First-principles data

GaAlAsSb (P3m1), (11-20) surface, 4.2 Å film; PBEsol (remark: doubtful: it includes the strain energy of another functional's geometry); surface energy γ: 0.50 J/m²
(11-20) Al2CTe surface (R3m, No. 160), film thickness 9.0 Å; PBEsol; surface energy γ: 0.54 J/m²
(11-20) PbHgS2 surface (R3m, No. 160), film thickness 6.1 Å; MACE-MPA-0 (machine-learned potential); surface energy γ: 0.21 J/m²
(100) Mg3Zn2O5 surface (C2/m, No. 12), film thickness 4.3 Å; PBEsol; surface energy γ: 2.58 J/m²
(110) B20 PtAl surface, film thickness 10.4 Å; MS2 (remark: doubtful: it includes the strain energy of another functional's geometry); surface energy γ: 2.06 J/m²
(11-20) WMoN2 surface (P3m1, No. 156), film thickness 4.4 Å; PBEsol; surface energy γ: 1.62 J/m²
(11-20) LiNbO3-type lithium metatantalate surface, film thickness 7.7 Å; PBE (remark: doubtful: it includes the strain energy of another functional's geometry); surface energy γ: 1.28 J/m²
(110) ScHfCo2 surface (Fm-3m, No. 225), film thickness 4.4 Å; PBE; surface energy γ: 1.61 J/m²
YIrC2 (Amm2), (110) surface, 8.5 Å film; r2SCAN (remark: doubtful: it includes the strain energy of another functional's geometry); surface energy γ: 1.35 J/m²
(100) W2CoB2 surface (Immm, No. 71), film thickness 4.7 Å; MACE-MPA-0 (machine-learned potential); surface energy γ: 3.94 J/m²
(111) alpha-elemental iron surface, film thickness 5.6 Å; EAM (force field); surface energy γ: 2.65 J/m² [lab value: Fe (δ, Im-3m): mean surface energy 2.08 J/m² (at the melting point)]
In3AlGa2P3As3 (P31m), (10-10) surface, 6.2 Å film; PBE; surface energy γ: 0.44 J/m²
(110) TiTaAl2 surface (Pmmm, No. 47), film thickness 9.3 Å; r2SCAN (remark: doubtful: it includes the strain energy of another functional's geometry); surface energy γ: 1.96 J/m²
(100) GaAl4As5 surface (Imm2, No. 44), film thickness 8.0 Å; SevenNet-0 (machine-learned potential); surface energy γ: 0.57 J/m²
Mo2N (dimolybdenum nitride) (R-3m, No. 166), (10-11)-oriented surface, film thickness 7.4 Å; PBEsol; surface energy γ: 2.56 J/m²
(100) La2PtAlSi2 surface (Imm2, No. 44), film thickness 4.3 Å; MACE-MPA-0 (machine-learned potential); surface energy γ: 1.03 J/m²
CsI3 (caesium triiodide) (Pnma, No. 62), (001)-oriented surface, film thickness 15.7 Å; PBE; surface energy γ: 0.06 J/m²
(010) InAl2As2Sb surface (Imm2, No. 44), film thickness 6.4 Å; PET-OMat-S+D3(BJ) (machine-learned potential); surface energy γ: 0.78 J/m²
(100) Ag3Cd surface (Pnnm, No. 58), film thickness 10.0 Å; PBEsol; surface energy γ: 1.01 J/m²
(11-20) Li2Pt surface (P6/mmm, No. 191), film thickness 6.3 Å; PBE (remark: doubtful: it includes the strain energy of another functional's geometry); surface energy γ: 0.95 J/m²
(11-20) VNbC2 surface (P-6m2, No. 187), film thickness 7.3 Å; PBEsol; surface energy γ: 2.64 J/m²
chlorargyrite (silver monochloride), (001)-oriented surface, film thickness 11.2 Å; PBE+D3 (remark: doubtful: it includes the strain energy of another functional's geometry); surface energy γ: 0.37 J/m²
(10-11) rhombohedral tetraaluminium tricarbide surface, film thickness 14.4 Å; PBE; surface energy γ: 1.46 J/m²
(001) rock-salt magnesium monosulfide surface (Fm-3m, No. 225), film thickness 12.9 Å; WC (remark: doubtful: it includes the strain energy of another functional's geometry); surface energy γ: 0.49 J/m²
(100) Ga5P2As3 surface (Imm2, No. 44), film thickness 5.9 Å; PBEsol; surface energy γ: 0.81 J/m²
ZnTe (zinc telluride) (F-43m, No. 216), (110)-oriented surface, film thickness 4.4 Å; MACE-MPA-0 (machine-learned potential); surface energy γ: 0.17 J/m² [lab value: surface energy 0.56 J/m² ((110) face, fracture energy, fracture experiments)]
(110) rock-salt tin antimonide surface (Fm-3m, No. 225), film thickness 4.3 Å; PBE (remark: doubtful: it includes the strain energy of another functional's geometry); surface energy γ: 0.20 J/m²
rock-salt ZrN (Fm-3m), (110) surface, 4.9 Å film; PBE; surface energy γ: 2.67 J/m²
(11-20) Si5C surface (P3m1, No. 156), film thickness 5.4 Å; PBEsol (remark: doubtful: it includes the strain energy of another functional's geometry); surface energy γ: 1.03 J/m²
(010) Hf3CN2 surface (Immm, No. 71), film thickness 6.9 Å; revPBE (remark: doubtful: it includes the strain energy of another functional's geometry); surface energy γ: 1.39 J/m²
(0001) hexagonal gadolinium(III) oxide surface, film thickness 11.5 Å; rigid-ion Morse (force field); surface energy γ: 0.55 J/m²
rock-salt GaN (Fm-3m), (001) surface, 8.5 Å film; WC; surface energy γ: 1.13 J/m²